Task: estimate the DFT-r2SCAN result for the 11 O atoms (those within 4 Å of the defect) at an O vacancy (charge 0; the missing O was bonded to 2 Ga and 1 Zn; nearest metals Ga at 1.6 Å, Ga at 1.6 Å, Zn at 2.0 Å, Zn at 3.8 Å and In at 3.8 Å) in amorphous InGaZnO4 (remark: not checked against measurements; a learned potential made the glass).
Answer: mean initial-state O 1s binding-energy shift (relative to the same atoms without the defect) 0.02 eV

Task: estimate the r2SCAN+rVV10 result for trimethylaluminium adsorbed on a full inhibitor layer of bis(dimethylamino)dimethylsilane (bound by SiMe2(NMe2)2 + H* → SiC4H12N* + C2H7N; 2.1 per nm²), less one molecule per cell, on amorphous SiO2 with 4.1 OH/nm² (lateral cell area: 1.45 nm²) (remark: one patch of a glass that a learned potential made; the reference layer relaxed to a lower form; the slab has a lower form).
Answer: shortest distance from the molecule's Al to an inhibitor's N 2.08 Å, height of the precursor's Al above the undisturbed layer's top heavy atom 0.8 Å and net Bader charge of the adsorbed molecule 0.01 e